First-principles data

Crystal & Space group & System & Method & Remark & Result \\
\hline
freestanding monolayer h-BN & - & one impact of a neutral 25 eV H atom, incident along the surface normal, aim point 0.1 Å from the topmost B, trajectory 0.10 Å from a top B and 1.38 Å from a top N, T = 0 K, depth measured down from the topmost host atom (negative above) & r²SCAN molecular dynamics & one trajectory, not a mean & total kinetic energy of the slab atoms after 0.1 fs 0.00 eV; total kinetic energy of the slab atoms after 1 fs 0.00 eV; total kinetic energy of the slab atoms after 2 fs 0.00 eV; total kinetic energy of the slab atoms after 2.9 fs 0.01 eV; total kinetic energy of the slab atoms after 3.8 fs 1.81 eV; total kinetic energy of the slab atoms after 4.6 fs 5.63 eV \\
InP & - & platinum substitutional on indium (Pt$_{\mathrm{In}}$), lowest-energy configuration for each charge state & DFT (r2SCAN) & the spin is unsure & principal value of the isotropic elastic dipole tensor, P, for q = 0 (positive = expansive) -5.8 eV \\
borosilicate glass with four B to 15 Si (modelled as Si30B8O72) & - & reaction B-O + HCl → B-Cl + H-O of one molecule with one B-O bond, at one 1.36 Å bond picked as typical, with the attacked B bonded to 3 O, and the leaving O to 1 B and 1 Si at an angle of 149° to the bond & r²SCAN+rVV10 & not checked against measurements; the glass is a bond-switching model & encounter complex energy relative to the infinitely separated molecule and glass -0.28 eV \\
amorphous InGaZnO$_4$ surface with 6.9 OH groups per nm² & - & band of the O-H stretch of hydrogen-bonded OH bonded to Al, Ga and In (one mode per cell) at the reacting site after the step O-H* + O-AlMe2* → (O)2AlMe* + CH4 (earlier: AlMe3 monomer binds at O-H and loses Me as CH4), cell area 1.2 nm² & DFT (PBEsol) & not checked against measurements; one small patch, and a learned potential made the glass; another conformer than in r2SCAN+rVV10; the product may have lower forms; rough, from few k-points & infrared intensity per cell, sum of the two in-plane polarizations 3100 km/mol \\
Si(111), with one OH on each top Si atom & - & ordered monolayer of the aminosilane C16H37NSi (O-H* + R-SiMe2(NMe2) → O-SiMe2R* + HNMe2, R = dodecyl), 3.13 molecules per nm², 2 per cell & rev-vdW-DF2 & this kind of calculation missed its lab check; such changes were mostly too negative; includes a rearrangement of the surface & work function change upon coating (vacuum level shift, no band bending) -0.34 eV \\
Ir(111), with a quarter layer of O in fcc hollows (2×2) & - & Mo atom (in Cl3MoO; bonded to O and 3 Cl, and to O of the surface) of reacted MoOCl4 (split into Cl3MoO (on Ir and O) and Cl (on Ir)), coverage 0.98 per nm² & r²SCAN on r²SCAN+rVV10 geometries & other products may be lower & Mo Bader charge (ground state) 2.33 e; Bader charge of Mo with the core hole (hole charge included) 1.87 e; ΔN$_{Bader}$ of the adsorbate (core-hole state minus ground state, overestimates charge transfer) 1.21 \\
amorphous phase of In-Ga-Zn-O with 2:1:3 cation stoichiometry & - & Ga atom (bonded to 5 O; to 4 O without the defect; 2.38 Å from the defect) at an O vacancy (charge +2; the missing O was bonded to 1 Ga and 2 Zn; nearest metals Zn at 2.0 Å, Ga at 2.4 Å, Zn at 2.7 Å, Zn at 2.8 Å and Ga at 3.3 Å) & LAK on r²SCAN geometries & such values missed their lab check; a learned potential made the glass; includes a lasting rearrangement of the glass & ⁷¹Ga quadrupolar coupling constant C_Q -27.8 MHz \\
clean W(110) & - & surface W atom (bonded to 10 W, and to 3 C and N of the adsorbate; level with the adsorbate-free surface's top heavy atom) beside intact adsorbed benzotriazole, adsorption density 0.88 nm⁻² & RPBE ΔSCF on r²SCAN+rVV10 geometries & its lab check passed, but had no case like this & W 4f7/2 binding energy (referenced to the Fermi level, calibrated to one measured line) 31.35 eV; W 4f7/2 BE shift from the substrate signal -0.04 eV \\
Al$_2$Cu & I4/mcm & interstitial O paired with Cl sitting off-centre in the Al vacancy, θ phase, 96-atom host supercell, pair separation 2.80 Å, 1 common host neighbor, Cl coordinated by 3 Al and O by 3 Al & DFT (r2SCAN) & - & relaxation volume difference ΔΩ$_{rel}$ (pair minus sum of isolated defects) 1.5 Å^3; max. displacement of a matrix atom 0.52 angstrom; Bader charge on Cl -1.03 e; closest Cl-Al contact 2.34 angstrom; displacement of Cl from the ideal lattice site 1.41 angstrom; Bader charge on O -1.73 e \\
gaseous BCl2(acac) & - & name: (acetylacetonato)dichloroborane & G0W0@ωB97X-D3(BJ)//ωB97X-D3(BJ) & - & binding energy of occupied level 7 counted down from the HOMO, degenerate levels counted once 13.9 eV; binding energy of occupied level 8 counted down from the HOMO, degenerate levels counted once 14.0 eV; binding energy of occupied level 9 counted down from the HOMO, degenerate levels counted once 14.9 eV; binding energy of occupied level 10 counted down from the HOMO, degenerate levels counted once 15.4 eV; binding energy of occupied level 11 counted down from the HOMO, degenerate levels counted once 15.9 eV; binding energy of occupied level 12 counted down from the HOMO, degenerate levels counted once 16.0 eV \\
clean Ni(111) & - & ordered monolayer of the sulfonic acid C4H10O3S (R-SO3H → RSO3* + ½ H2, R = butyl), 3.85 × 10¹⁴ molecules/cm², 1 per cell & BEEF-vdW on rev-vdW-DF2 geometries & not checked against measurements; uncertain by about 0.2 μB & change in spin moment of the ferromagnetic slab upon adsorption 0.2 μB per molecule \\
layered hexagonal ZnO alloyed with Ca (8.33% of the cation sublattice), flat layers imposed & - & +2% biaxial strain relative to the wurtzite phase's (0001) plane, one Zn$_{44}$Ca$_4$O$_{48}$ SQS cell & HSE06 on r²SCAN+rVV10 geometries & not checked against measurements & valence band maximum relative to that of the wurtzite film, aligned at the anions 0.07 eV; bottom of the conduction band relative to that in the wurtzite film after aligning at the anion sites 0.37 eV \\
a-GaZnO (Ga:Zn = 1:2) & - & O atom (bonded to 1 Ga and 2 Zn; 3.74 Å from the defect) at an O vacancy holding two H (charge +2; as one H on metal and a hydroxyl; the missing O was bonded to 1 Ga and 3 Zn; nearest metals Ga at 1.7 Å, Zn at 2.1 Å, Zn at 2.3 Å, Zn at 2.9 Å and Ga at 3.4 Å) & DFT (r2SCAN) & such values missed their lab check; a learned potential made the glass & electric quadrupole coupling constant C_Q of the O-17 nucleus 4.55 MHz; η$_Q$ 0.34 \\
unpassivated GaAs(110) surface & - & etch step (*As)2(*AsH)GaF → the surface without it + GaF(g) (GaF leaving; once the site has reacted with 1 HF), 1.35 nm² surface cell & r²SCAN+rVV10 & a structure isn't fully relaxed; it's only for a move to another site; the saddle may be that of another motion & ZPE correction to the activation barrier -0.05 eV \\
ZrHfO$_4$ & Pc & tantalum substitutional on hafnium (Ta$_{\mathrm{Hf}}$), total magnetization (μB): 2 for q = -1, 1 for q = -2 & HISS & one charge is never the lowest (negative U); this method missed its lab check & charge-state transition level (-/2-) referenced to the VBM 6.14 eV; charge-state transition level (-/2-) under the CBM 0.35 eV \\
rhombohedral Sb$_2$Te$_3$ & R$\bar{3}$m & barium substitutional on antimony (Ba$_{\mathrm{Sb}}$) & r²SCAN+rVV10 with HSE06 band edges & this method missed its lab check & highest stable defect charge state 0.00 e; lowest charge state that is stable -1 e \\